Simulation summary

At the r²SCAN level, Bi₂CuAgSe₄ (I4̄, #82) (at a pressure of 4 GPa) shows an a-axis lattice constant of 5.940 Å, a lattice constant c of 12.60 Å, a theoretical density of 6.764 g/cc, a mean NN distance of 2.499 Å and an average of the 4 shortest interatomic distances from the Bi site of 2.795 Å.

According to TM, Hf2RuCu (Fm-3m) has a formation energy per atom of -0.39 eV atom⁻¹.

At the HSE06 level, MgHgSn2As3P (P1) (+1.5% biaxial strain in the (001) plane) shows a calculated minimum direct band gap of 0.552 eV, an energy difference ΔE with respect to the unstrained lattice of 2.784 meV per atom and a ⟨σ_∥⟩ (tension positive) of 1.087 GPa.

According to rVV10, PtWHfS₆ (P3m1, #156) has a lowest zone-centre optic mode frequency (negative when imaginary) of 23.58 1/cm.

At the PBEsol level, ZnMg₄O₅ (Immm, #71) (biaxial ε_∥ = -1%, (010) plane) (remark: without LO-TO splitting) shows a top zone-centre optical mode of 626 1/cm.

At the PET-MAD-S 1.6 (machine-learned potential) level, AlGaCuTi (Pmmm, #47) shows a Hill shear modulus of 60.96 GPa, a Young's modulus E in the Hill approximation of 153.4 GPa, a ν (Hill average) of 0.258, an aggregate compressional wave velocity V_P of 5.540 km/s, a S-wave velocity of the polycrystalline material of 3.164 km/s and a Debye characteristic temperature from elastic data of 432.4 K.

According to GW (G0W0 from LDA), MgO has a calculated band gap of 7.51 eV. Experimentally, it has a band gap of 7.5 eV (rocksalt, direct).

At the LDA level, Ag2CdSiSe4 (I-42m) (remark: without LO-TO splitting) shows a top zone-centre optical mode of 412 1/cm.

According to r²SCAN, PdNiTi₂ (P4mm, #99) has a V/N of 14.5 A^3/atom.

According to PET-OMAD-S (machine-learned potential), BiAg₃Se₄ (I4̄2m, #121) has an elastic stiffness coefficient c44 of 15.00 GPa, a ν (Hill average) of 0.412, an aggregate compressional wave velocity V_P of 3.177 km/s, a S-wave velocity of the polycrystalline material of 1.227 km/s and a Debye characteristic temperature from elastic data of 137.6 K.

According to M05, La2Br4ICl (Amm2) has a calculated minimum direct band gap of 4.354 eV.

According to r2SCAN+SOC, RhNi₃ (Pm3̄m, #221) has an electronic density of states near the Fermi level (within about 0.2 eV) of 1.240 states/eV per atom, a maximum spin magnetic moment on a single atom of 0.886 μ_B and a maximum magnitude of the site-projected orbital moment of 0.067 μ_B.

According to optB88-vdW, KRbS (Pnma, #62) has a calculated band gap of 2.19 eV.

At the Stillinger-Weber (force field) level, HgZn₃S₃Se (Amm2, #38) shows a Debye characteristic temperature from elastic data of 287.2 K.

At the SevenNet-0 (machine-learned potential) level, AlAg₂BO₄ (I4̄, #82) shows a V/N of 11.3 A^3/atom.

According to r²SCAN, Ca2PtO4 (Imma) has a lowest zone-centre optic mode frequency (negative when imaginary) of 123.1 1/cm, an average κ_L at 300 K of 13.59 W/mK and a Tr(κ_L)/3 at 300 K with zero isotopic mass variance of 13.70 W/mK.

At the r²SCAN level, TlNa₂KBrCl₃ (Pm, #6) shows a hole eff. mass (directional harmonic avg.) of 1.310 m₀, a highest Gamma-point phonon wavenumber of the calculated cell of 175.5 1/cm and a ΔE_mix vs. P2/m KNa₂TlCl₄ and P2/m KNa₂TlBr₄ of 3.659 meV per atom.

According to HSE06, VTa₂MoC₃ (R3m, #160) has a calculated band gap of 0.00 eV.

According to TPSS, Nb₅Ge (Cmmm, #65) (remark: doubtful: it includes the strain energy of another functional's geometry) has a formation energy per atom of -0.18 eV atom⁻¹.

According to HSE06, Be2SSe (P-4m2) (+1% biaxial strain in the (100) plane) has a calculated minimum direct band gap of 3.646 eV.

At the r²SCAN level, B20 FeSi shows a lowest zone-centre optic mode frequency (negative when imaginary) of 232.7 1/cm.

According to rVV10, Tl2Ga2S3Te (P3m1) has a V/N of 28.1 A^3/atom.

At the HSE06+D3 level, AgH4MoNSe4 (I-4) (on the lattice of AgH4MoNS4) shows a calculated band gap of 1.50 eV.

At the HSE06 level, CO₂ (C2, #5) (biaxial ε_∥ = -3%, (001) plane) shows a calculated band gap of 10.11 eV.